F-covered Ru(0001) (4.0 F atoms per nm² on the terrace), etch step *RuF + *F → RuF2(g) (the Ru is an adatom, and takes F from the terrace), periodic surface cell, 1.01 nm² in area by rev-vdW-DF2//r2SCAN+rVV10 (remark: not checked against measurements; the open-shell product is less sure) -> reaction energy (to the separated products) 4.37 eV, desorption energy of the gaseous product 4.03 eV, desorption energy of the gaseous product (from its lowest adsorbed form found) 4.18 eV